First-principles data

compound; space group; case; measured; method; remark; result
rhombohedral Cd6S5Te; R3; -; -; PBEsol; -; hole conductivity effective mass (directional harmonic mean) 0.308 m_e
rhombohedral CuCsF6; R-3; (10-10) plane strained biaxially by +0.5%; -; PBEsol; doubtful; hole conductivity effective mass (directional harmonic mean) 9.278 m_e
monoclinic Pb7SnSe4Te4; Pm; -; -; rev-vdW-DF2; doubtful; hole conductivity effective mass (directional harmonic mean) 0.106 m_e
C8H10; P21/c; at 3 GPa; -; r²SCAN+D3(BJ); doubtful; hole conductivity effective mass (directional harmonic mean) 3.474 m_e
Sr2PbB3P3O15; C2; +3% uniaxial strain along [100]; -; r²SCAN; doubtful; hole conductivity effective mass (directional harmonic mean) 1.644 m_e
orthorhombic bismuth triselenide; Pnma; uniaxial strain ε = +1.5% along [010]; unstrained Bi2Se3 (R-3m): hole mass 0.125 m_e; r²SCAN; -; "hole conductivity effective mass (directional harmonic mean) 0.549 m_e; E_strain 1.208 meV atom⁻¹; longitudinal stress in uniaxial tension (+) or compression (−) 0.878 GPa"
orthorhombic C4H10N2O4; P2_12_12_1; (001) plane strained biaxially by -0.5%; -; EV93; -; hole conductivity effective mass (directional harmonic mean) 5.215 m_e
monoclinic C14H8O2; P2_1/c; -; -; HSE06+D3; doubtful; hole conductivity effective mass (directional harmonic mean) 2.825 m_e
C3H8ClNO4; P21/c; at 3 GPa; -; r²SCAN+D3(BJ)-ATM; doubtful; hole conductivity effective mass (directional harmonic mean) 3.831 m_e
triclinic Al2SSeTe; P1; 62% unlike-species pairs, P1 ordering; -; TASK; -; "hole conductivity effective mass (directional harmonic mean) 1.049 m_e; optical transition energy (median) 7.109 eV"
Ca6HfS8; Fm-3m; -3% uniaxial strain along [111]; -; WC; -; hole conductivity effective mass (directional harmonic mean) 0.593 m_e
orthorhombic MoV2O8; Cmm2; uniaxial strain ε = +0.75% along [100]; -; GLLB-SC; -; hole conductivity effective mass (directional harmonic mean) 2.143 m_e
Mn2SnSe4; I-42m; -; -; PBEsol; -; "hole conductivity effective mass (directional harmonic mean) 1.211 m_e; G_Hill 13.95 GPa; VRH-averaged elastic modulus E 35.92 GPa; maximum local spin moment 3.914 Bohr magnetons; ν_VRH 0.288"
tetragonal SnAlLiSe4; I-4; -; -; PBEsol; -; "hole conductivity effective mass (directional harmonic mean) 0.413 m_e; optical transition energy (median) 4.816 eV"
triclinic C9H6AuClN3PS3; P-1; -; -; r²SCAN+D3(BJ); -; hole conductivity effective mass (directional harmonic mean) 1.992 m_e
ZrTiSnS6; R3; -; -; LDA; doubtful: the gap is so narrow that the bands may be inverted; hole conductivity effective mass (directional harmonic mean) 0.745 m_e
Cu2GaAlS4; I-4; +3% uniaxial strain along [110], other dimensions held; -; r²SCAN; -; "hole conductivity effective mass (directional harmonic mean) 0.692 m_e; E_strain 6.919 meV atom⁻¹; longitudinal stress in uniaxial tension (+) or compression (−) 4.109 GPa"
Li3N; P6/mmm; -; -; TASK; -; hole conductivity effective mass (directional harmonic mean) 1.318 m_e
monoclinic Bi3SbO2S4; Cm; -; -; LDA; doubtful; hole conductivity effective mass (directional harmonic mean) 1.893 m_e
trigonal Y2STeH2; P-3m1; -; -; PBEsol; -; hole conductivity effective mass (directional harmonic mean) 0.359 m_e
rhombohedral Zn4MgS3Se2; R3m; -; -; HLE17; -; hole conductivity effective mass (directional harmonic mean) 0.546 m_e
tetragonal Sr3AsClBr2; P4/mmm; (001) plane strained biaxially by +1%; -; PBEsol; -; "hole conductivity effective mass (directional harmonic mean) 0.354 m_e; E_strain 1.829 meV atom⁻¹; average in-plane stress (tensile positive) 0.838 GPa"
orthorhombic Al3Ga4P2As5; Imm2; -; -; PBEsol; -; hole conductivity effective mass (directional harmonic mean) 0.182 m_e
orthorhombic Pb2CdMgO4; Pmm2; -; -; TASK; -; "hole conductivity effective mass (directional harmonic mean) 0.914 m_e; optical transition energy (median) 6.928 eV"